Calculated properties

Q: What does HISS give for an O vacancy with 2 N in place of 2 O beside it near the interface of orthorhombic Hf0.5Zr0.5O2(100) on amorphous SiO2 (in orthorhombic Hf0.5Zr0.5O2, 0.3 Å from interface 1) (remark: one site in one model; the defect moves or rebonds away from this site; includes a wider rearrangement of the stack; not checked against measurements)?
A: The passivation reaction energy (negative if exothermic) exchanging atoms with N2 molecules and O2 molecules (Fermi level at mid-gap of orthorhombic Hf0.5Zr0.5O2) is 6.45 eV.